1. ordered PbS0.5Te0.5 (P3m1), (11-20) facet, 6.5 Å slab: PBE (remark: doubtful: it includes the strain energy of another functional's geometry) surface energy 0.39 J/m2
2. CaMgSi (P-6m2), (11-20) facet, 4.6 Å slab: PET-MAD-S 1.6 (machine-learned potential) surface energy 0.87 J/m2
3. Bi2O2Se (I4/mmm), (101) surface, 11.2 Å film: PBE surface energy 0.34 J/m2
4. Co (Fd-3m), (001) facet, 7.6 Å slab: MACE-MPA-0 (machine-learned potential) surface energy 2.44 J/m2; vs experimental value: Co (Fm-3m): mean surface energy 1.95 J/m² (solid at melting point)
5. orthorhombic MgGeN2, (010) facet, 13.3 Å slab: PBE surface energy 1.62 J/m2
6. LiCuS (P42/mmc), (101) surface, 6.4 Å film: r2SCAN surface energy 0.32 J/m2
7. SrCeO3 (P3m1), (11-20) facet, 3.9 Å slab: PBE surface energy 0.68 J/m2
8. AuAg2 (P-3m1), (10-11) facet, 7.2 Å slab: PET-OMat-S (machine-learned potential) surface energy 0.70 J/m2
9. Ga2AlP2Sb (I-4m2), (100) surface, 6.1 Å film: PBE surface energy 0.66 J/m2
10. PtCoAl (I4mm), (100) surface, 4.1 Å film: MACE-MPA-0 (machine-learned potential) surface energy 1.85 J/m2
11. NiAs-type ZrTe, (11-20) facet, 7.4 Å slab: LDA (remark: doubtful: it includes the strain energy of another functional's geometry) surface energy 1.17 J/m2
12. B20 RhGe (P213), (001) surface, 7.3 Å film: r2SCAN (remark: doubtful: it includes the strain energy of another functional's geometry) surface energy 1.17 J/m2
13. IrPtSi2 (P21/m), (010) surface, 3.5 Å film: SevenNet-l3i5 (machine-learned potential) surface energy 1.08 J/m2
14. S phase (MgCuAl2), (001) facet, 3.5 Å slab: BLYP (remark: doubtful: it includes the strain energy of another functional's geometry) surface energy 1.06 J/m2
15. CuO (P4_2/mmc), (101) facet, 12.6 Å slab: MACE-MPA-0 (machine-learned potential) surface energy 0.54 J/m2
16. PdNiTe4 (C2/m), (010) facet, 6.0 Å slab: PBE surface energy 0.51 J/m2
17. HfZrN2 (P4/mmm), (110) surface, 11.4 Å film: PET-OMAD-S (machine-learned potential) surface energy 1.43 J/m2
18. TiNbCN (R3m), (11-20) facet, 7.7 Å slab: PBE surface energy 2.85 J/m2
19. NbW (Cmmm), (010) surface, 9.0 Å film: r2SCAN (remark: doubtful: it includes the strain energy of another functional's geometry) surface energy 2.71 J/m2
20. YSn3 (Pm-3m), (111) facet, 5.3 Å slab: PBE (remark: doubtful: it includes the strain energy of another functional's geometry) surface energy 0.43 J/m2
21. PbSn (Pmma), (100) surface, 9.5 Å film: PBEsol surface energy 0.46 J/m2
22. Pd2Ni3 (C2/m), (100) facet, 7.3 Å slab: MACE-MPA-0 (machine-learned potential) surface energy 1.97 J/m2
23. Pb3Se2Te (I4/mmm), (110) facet, 6.2 Å slab: PET-OMat-S (machine-learned potential) surface energy 0.08 J/m2
24. TiO2-II (Pbcn), (001) facet, 4.9 Å slab: PBEsol surface energy 1.04 J/m2; vs experimental value: TiO2 (rutile, P42/mnm): mean surface energy 2.2 J/m² (surface enthalpy)
25. RuPd2NiGe2 (P-4m2), (001) surface, 19.2 Å film: PBEsol surface energy 1.41 J/m2
26. NiAs-type MoN (P63/mmc), (10-10) surface, 10.0 Å film: PBE (remark: doubtful: it includes the strain energy of another functional's geometry) surface energy 1.25 J/m2
27. NiAg3 (Pm-3m), (111) surface, 6.9 Å film: PET-OMat-S (machine-learned potential) surface energy 0.92 J/m2
28. NiIrSi2 (Pmn2_1), (100) facet, 3.4 Å slab: MACE-MPA-0 (machine-learned potential) (remark: doubtful) surface energy 1.41 J/m2
29. MoNbAs2 (P-3m1), (10-10) facet, 8.6 Å slab: PBEsol surface energy 1.64 J/m2
30. pyrite-type PdAs2, (001) facet, 9.1 Å slab: PET-MAD-S 1.6 (machine-learned potential) surface energy 0.88 J/m2
31. ThCr2Si2-type SrCo2P2 (I4/mmm), (101) surface, 3.5 Å film: SevenNet-0 (machine-learned potential) surface energy 0.92 J/m2
32. ordered AlAs0.5Sb0.5 (R3m), (11-20) facet, 6.3 Å slab: MACE-MPA-0 (machine-learned potential) surface energy 0.52 J/m2